DFT results

Formula; System; Method; Remark; Result
second transition state in the aqueous cleavage of the Si-H bond of Si(OSiH3)(SiH3)2-H (a cluster model of silicon's native oxide) by HF2⁻; "3 further explicit waters, etchant at 1 mol/L, associative path; at this point: Si-F forms, Si-H breaks and H transfer"; ωB97M-V/SMD//B3LYP-D4; -; "Wiberg bond index of the Si–H bond to the leaving group 0.29; net atomic charge of the silicon centre from intrinsic atomic orbitals 0.96 e; IAO charge q(H) of the leaving atom -0.29 e"
second transition state in the aqueous cleavage of the Si-H bond of SiH3-H by HF; "3 further explicit waters, etchant at 1 mol/L, associative path; at this point: Si-H breaks and H transfer"; ωB97M-V/SMD//B3LYP-D4; -; "Wiberg bond index of the Si–H bond to the leaving group 0.46; net atomic charge of the silicon centre from intrinsic atomic orbitals 0.89 e; IAO charge q(H) of the leaving atom -0.28 e"
second transition state in the aqueous cleavage of the Si-H bond of SiH-H on an edge of a ten-atom cage cut from silicon and capped with H, as on a (100) face (a cluster model of silicon) by OH⁻; "3 further explicit waters, etchant at 1 mol/L, associative path; at this point: Si-H breaks"; ωB97M-V/SMD//B3LYP-D4; -; "Wiberg bond index of the Si–H bond to the leaving group 0.11; net atomic charge of the silicon centre from intrinsic atomic orbitals 0.70 e; IAO charge q(H) of the leaving atom -0.48 e"
intermediate in the aqueous cleavage of the Si-H bond of Si(GeH3)2F-H (a cluster model of SiGe) by F⁻; "3 further explicit waters, etchant at 1 mol/L, associative path; at this point: adduct"; ωB97M-V/SMD//B3LYP-D4; -; "Wiberg bond index of the Si–H bond to the leaving group 0.91; net atomic charge of the silicon centre from intrinsic atomic orbitals 0.89 e; IAO charge q(H) of the leaving atom -0.18 e"
the first transition state in the aqueous oxidation of the Si-H bond of Si(OSiH3)3-H (a cluster model of silicon's native oxide) by HO2⁻; "3 further explicit waters, etchant at 1 mol/L, multistep oxidation; at this point: Si-O forms"; ωB97M-V/SMD//B3LYP-D4; -; "Wiberg bond index of the Si–H bond to the leaving group 0.84; net atomic charge of the silicon centre from intrinsic atomic orbitals 1.64 e; IAO charge q(H) of the leaving atom -0.20 e; Si-O WBO (bond being formed) 0.15"
first intermediate in the aqueous cleavage of the Si-H bond of SiH(SiH3)2-H (a cluster model of silicon) by OH⁻; "2 further explicit waters, etchant at 1 mol/L, associative path; at this point: adduct"; ωB97M-V/SMD//B3LYP-D4; -; "Wiberg bond index of the Si–H bond to the leaving group 0.72; net atomic charge of the silicon centre from intrinsic atomic orbitals 0.40 e; IAO charge q(H) of the leaving atom -0.29 e; Si-O WBO (newly formed bond) 0.36"
the second transition state in the aqueous cleavage of the Si-H bond of Si(OSiH3)3-H (a cluster model of silicon's native oxide) by F⁻ with NH4⁺; "3 further explicit waters, etchant at 1 mol/L, its parts already together, associative path; at this point: Si-H breaks and 2 H transfers"; ωB97M-V/SMD//B3LYP-D4; -; "Wiberg bond index of the Si–H bond to the leaving group 0.11; net atomic charge of the silicon centre from intrinsic atomic orbitals 1.94 e; IAO charge q(H) of the leaving atom -0.36 e"
first transition state in the aqueous cleavage of the Si-H bond of SiH(SiH3)2-H (a cluster model of silicon) by water; "4 further explicit waters, in pure water, associative path; at this point: Si-O forms and 2 H transfers"; ωB97M-V/SMD//B3LYP-D4; -; "Wiberg bond index of the Si–H bond to the leaving group 0.91; net atomic charge of the silicon centre from intrinsic atomic orbitals 0.37 e; IAO charge q(H) of the leaving atom -0.16 e; Si-O WBO (bond being formed) 0.30"
the transition state in the aqueous cleavage of the Si-H bond of SiH(SiH3)2-H (a cluster model of silicon) by HCl; "3 further explicit waters, etchant at 1 mol/L, its parts already together, direct path with no adduct; at this point: Si-Cl forms, Si-H breaks and 2 H transfers"; ωB97M-V/SMD//B3LYP-D4; -; "Wiberg bond index of the Si–H bond to the leaving group 0.39; net atomic charge of the silicon centre from intrinsic atomic orbitals 0.31 e; IAO charge q(H) of the leaving atom -0.20 e; Si-Cl WBO (bond being formed) 0.40"
the first transition state in the aqueous cleavage of the Si-H bond of Si(SiH3)2(OH)-H (a cluster model of silicon) by water; "3 further explicit waters, in pure water, associative path; at this point: Si-O forms and 2 H transfers"; ωB97M-V/SMD//B3LYP-D4; -; "Wiberg bond index of the Si–H bond to the leaving group 0.74; net atomic charge of the silicon centre from intrinsic atomic orbitals 0.80 e; IAO charge q(H) of the leaving atom -0.29 e; Si-O WBO (bond being formed) 0.43"
Si(SiH3)2F-H dissolved in H2O; starting structure, before any attack on the bond at the dash; ωB97M-V/SMD//B3LYP-D4; -; "Wiberg bond index of the Si–H bond to the leaving group 0.92; net atomic charge of the silicon centre from intrinsic atomic orbitals 0.74 e; IAO charge q(H) of the leaving atom -0.14 e; energy of the highest occupied molecular orbital -9.706 eV; LUMO energy level (E_LUMO, potentially a diffuse state) 0.716 eV"
second transition state in the aqueous oxidation of the Si-H bond of Si(OSiH3)(SiH3)2-H (a cluster model of silicon's native oxide) by H2O2; "3 further explicit waters, etchant at 1 mol/L, multistep oxidation; at this point: H-O forms, Si-H breaks, O-O breaks and H transfer"; ωB97M-V/SMD//B3LYP-D4; -; "Wiberg bond index of the Si–H bond to the leaving group 0.58; net atomic charge of the silicon centre from intrinsic atomic orbitals 0.86 e; IAO charge q(H) of the leaving atom -0.19 e"
the second transition state in the aqueous cleavage of the Si-H bond of Si(SiH3)(NH2)(OH)-H (a cluster model of silicon with nitrogen) by F⁻; "3 further explicit waters, etchant at 1 mol/L, associative path; at this point: H transfer"; ωB97M-V/SMD//B3LYP-D4; -; "Wiberg bond index of the Si–H bond to the leaving group 0.88; net atomic charge of the silicon centre from intrinsic atomic orbitals 1.20 e; IAO charge q(H) of the leaving atom -0.20 e"
the first transition state in the aqueous cleavage of the Si-H bond of Si(SiH3)(PH2)(OH)-H (a cluster model of silicon with phosphorus) by HF2⁻; "3 further explicit waters, etchant at 1 mol/L, associative path; at this point: Si-F forms"; ωB97M-V/SMD//B3LYP-D4; -; "Wiberg bond index of the Si–H bond to the leaving group 0.85; net atomic charge of the silicon centre from intrinsic atomic orbitals 0.86 e; IAO charge q(H) of the leaving atom -0.22 e; Si-F WBO (bond being formed) 0.15"
the second transition state in the aqueous oxidation of the Si-H bond of Si-H at a corner of a ten-atom cage cut from silicon and capped with H, as on a (111) face (a cluster model of silicon) by HO2⁻; "3 further explicit waters, etchant at 1 mol/L, multistep oxidation; at this point: H-O forms, Si-H breaks and O-O breaks"; ωB97M-V/SMD//B3LYP-D4; probably too high, as this functional overestimates saddles with a long O-O bond; "Wiberg bond index of the Si–H bond to the leaving group 0.59; net atomic charge of the silicon centre from intrinsic atomic orbitals 0.43 e; IAO charge q(H) of the leaving atom -0.08 e"
intermediate in the aqueous cleavage of the Si-H bond of Si-H on the dimer of a nine-atom cage cut from Si(100) and capped with H (a cluster model of silicon) by HF2⁻; "3 further explicit waters, etchant at 1 mol/L, associative path; at this point: adduct"; ωB97M-V/SMD//B3LYP-D4; -; "Wiberg bond index of the Si–H bond to the leaving group 0.89; net atomic charge of the silicon centre from intrinsic atomic orbitals 0.37 e; IAO charge q(H) of the leaving atom -0.15 e; Si-F WBO (newly formed bond) 0.26"
SiH2(GeH3)-H dissolved in H2O; starting structure, before any attack on the bond at the dash; ωB97M-V/SMD//B3LYP-D4; -; "Wiberg bond index of the Si–H bond to the leaving group 0.96; net atomic charge of the silicon centre from intrinsic atomic orbitals 0.43 e; IAO charge q(H) of the leaving atom -0.13 e; energy of the highest occupied molecular orbital -10.049 eV; LUMO energy level (E_LUMO, potentially a diffuse state) 1.314 eV"
the first transition state in the aqueous cleavage of the Si-H bond of Si(NH2)3-H (a cluster model of hydrogen-rich nitride or polysilazane) by OH⁻; "3 further explicit waters, etchant at 1 mol/L, associative path; at this point: Si-O forms and H transfer"; ωB97M-V/SMD//B3LYP-D4; -; "Wiberg bond index of the Si–H bond to the leaving group 0.83; net atomic charge of the silicon centre from intrinsic atomic orbitals 1.48 e; IAO charge q(H) of the leaving atom -0.24 e; Si-O WBO (bond being formed) 0.23"
the intermediate in the aqueous oxidation of the Si-H bond of Si(SiH3)F2-H (a cluster model of silicon) by HO2⁻; "3 further explicit waters, etchant at 1 mol/L, multistep oxidation; at this point: adduct"; ωB97M-V/SMD//B3LYP-D4; -; "Wiberg bond index of the Si–H bond to the leaving group 0.85; net atomic charge of the silicon centre from intrinsic atomic orbitals 1.32 e; IAO charge q(H) of the leaving atom -0.23 e; Si-O WBO (newly formed bond) 0.53"
intermediate in the aqueous cleavage of the Si-H bond of Si(SiH3)3-H (a cluster model of silicon) by water; "3 further explicit waters, in pure water, associative path; at this point: adduct"; ωB97M-V/SMD//B3LYP-D4; -; "Wiberg bond index of the Si–H bond to the leaving group 0.70; net atomic charge of the silicon centre from intrinsic atomic orbitals 0.24 e; IAO charge q(H) of the leaving atom -0.28 e; Si-O WBO (newly formed bond) 0.32"
first transition state in the aqueous oxidation of the Si-H bond of SiHF2-H by H2O2; "3 further explicit waters, etchant at 1 mol/L, multistep oxidation; at this point: Si-O forms and H transfer"; ωB97M-V/SMD//B3LYP-D4; -; "Wiberg bond index of the Si–H bond to the leaving group 0.86; net atomic charge of the silicon centre from intrinsic atomic orbitals 1.46 e; IAO charge q(H) of the leaving atom -0.23 e; Si-O WBO (bond being formed) 0.35"
second transition state in the aqueous cleavage of the Si-H bond of SiH(GeH3)F-H (a cluster model of SiGe) by HF2⁻; "3 further explicit waters, etchant at 1 mol/L, associative path; at this point: Si-H breaks and H transfer"; ωB97M-V/SMD//B3LYP-D4; -; "Wiberg bond index of the Si–H bond to the leaving group 0.30; net atomic charge of the silicon centre from intrinsic atomic orbitals 1.22 e; IAO charge q(H) of the leaving atom -0.27 e"
the first transition state in the aqueous cleavage of the Si-H bond of Si(GeH3)(SiH3)(OH)-H (a cluster model of SiGe) by HF; "3 further explicit waters, etchant at 1 mol/L, associative path; at this point: Si-F forms and 2 H transfers"; ωB97M-V/SMD//B3LYP-D4; -; "Wiberg bond index of the Si–H bond to the leaving group 0.91; net atomic charge of the silicon centre from intrinsic atomic orbitals 0.75 e; IAO charge q(H) of the leaving atom -0.16 e; Si-F WBO (bond being formed) 0.25"
first transition state in the aqueous cleavage of the Si-H bond of SiH(SiH3)2-H (a cluster model of silicon) by water (helped by NH3); "3 further explicit waters, etchant at 1 mol/L, associative path; at this point: Si-O forms and H transfer"; ωB97M-V/SMD//B3LYP-D4; -; "Wiberg bond index of the Si–H bond to the leaving group 0.92; net atomic charge of the silicon centre from intrinsic atomic orbitals 0.33 e; IAO charge q(H) of the leaving atom -0.15 e; Si-O WBO (bond being formed) 0.24"
intermediate in the aqueous oxidation of the Si-H bond of Si(SiH3)3-H (a cluster model of silicon) by H2O2 with F⁻; "3 further explicit waters, etchant at 1 mol/L, its parts already together, multistep oxidation; at this point: adduct"; ωB97M-V/SMD//B3LYP-D4; -; "Wiberg bond index of the Si–H bond to the leaving group 0.90; net atomic charge of the silicon centre from intrinsic atomic orbitals 0.32 e; IAO charge q(H) of the leaving atom -0.14 e; Si-F WBO (newly formed bond) 0.24"
Si(SiH3)(CH3)(OH)-H dissolved in H2O; starting structure, before any attack on the bond at the dash; ωB97M-V/SMD//B3LYP-D4; -; "Wiberg bond index of the Si–H bond to the leaving group 0.89; net atomic charge of the silicon centre from intrinsic atomic orbitals 1.09 e; IAO charge q(H) of the leaving atom -0.19 e; energy of the highest occupied molecular orbital -9.575 eV; LUMO energy level (E_LUMO, potentially a diffuse state) 0.987 eV"
second transition state in the aqueous oxidation of the Si-H bond of Si(OSiH3)3-H (a cluster model of silicon's native oxide) by ClO⁻; "3 further explicit waters, etchant at 1 mol/L, multistep oxidation; at this point: H-O forms, Si-H breaks and O-Cl breaks"; ωB97M-V/SMD//B3LYP-D4; -; "Wiberg bond index of the Si–H bond to the leaving group 0.53; net atomic charge of the silicon centre from intrinsic atomic orbitals 1.69 e; IAO charge q(H) of the leaving atom -0.20 e"
Si(OH)2F-H dissolved in H2O; starting structure, before any attack on the bond at the dash; ωB97M-V/SMD//B3LYP-D4; -; "Wiberg bond index of the Si–H bond to the leaving group 0.87; net atomic charge of the silicon centre from intrinsic atomic orbitals 1.76 e; IAO charge q(H) of the leaving atom -0.20 e; energy of the highest occupied molecular orbital -11.949 eV; LUMO energy level (E_LUMO, potentially a diffuse state) 0.835 eV"
first transition state in the aqueous cleavage of the Si-H bond of Si(GeH3)2(OH)-H (a cluster model of SiGe) by water; "3 further explicit waters, in pure water, associative path; at this point: Si-O forms and 2 H transfers"; ωB97M-V/SMD//B3LYP-D4; -; "Wiberg bond index of the Si–H bond to the leaving group 0.85; net atomic charge of the silicon centre from intrinsic atomic orbitals 1.00 e; IAO charge q(H) of the leaving atom -0.20 e; Si-O WBO (bond being formed) 0.49"
intermediate in the aqueous oxidation of the Si-H bond of Si(GeH3)F2-H (a cluster model of SiGe) by peracetic acid; "3 further explicit waters, etchant at 1 mol/L, multistep oxidation; at this point: adduct"; ωB97M-V/SMD//B3LYP-D4; -; "Wiberg bond index of the Si–H bond to the leaving group 0.84; net atomic charge of the silicon centre from intrinsic atomic orbitals 1.34 e; IAO charge q(H) of the leaving atom -0.21 e; Si-O WBO (newly formed bond) 0.44"
the intermediate in the aqueous cleavage of the Si-H bond of Si(GeH3)(OH)2-H (a cluster model of SiGe) by water; "3 further explicit waters, in pure water, associative path; at this point: adduct"; ωB97M-V/SMD//B3LYP-D4; -; "Wiberg bond index of the Si–H bond to the leaving group 0.82; net atomic charge of the silicon centre from intrinsic atomic orbitals 1.37 e; IAO charge q(H) of the leaving atom -0.23 e"
intermediate in the aqueous oxidation of the Si-H bond of SiH2(SiH3)-H (a cluster model of silicon) by peracetic acid; "3 further explicit waters, etchant at 1 mol/L, multistep oxidation; at this point: adduct"; ωB97M-V/SMD//B3LYP-D4; -; "Wiberg bond index of the Si–H bond to the leaving group 0.89; net atomic charge of the silicon centre from intrinsic atomic orbitals 0.53 e; IAO charge q(H) of the leaving atom -0.17 e; Si-O WBO (newly formed bond) 0.31"